cubic gallium arsenide(110) surface, 4.0 Å slab by r²SCAN → CBM depth below vacuum 3.6 eV; vs expt.: electron affinity = 4.07 eV (single crystal, (110) face, photoelectric threshold minus gap)